{"compound": "Ba2GeP2", "space_group": "P21/c, no. 14", "method": "r²SCAN+rVV10", "ρ [g cm⁻³]": 4.62, "formation energy with respect to competing phases [meV per atom]": -32, "cohesive energy Ec [eV atom⁻¹]": 4.19}
{"compound": "orthorhombic Pt3Si", "system": "(010) surface", "method": "r2SCAN meta-GGA", "work function Φ [eV]": 5.15}
{"compound": "FeBi", "space_group": "P63/mmc, no. 194", "method": "r2SCAN meta-GGA", "cell volume per atom [Å³/atom]": 21.4}
{"compound": "Sc2Ag2Zn15", "space_group": "R-3m, no. 166", "method": "r2SCAN meta-GGA", "ΔEf [eV atom⁻¹]": -0.20}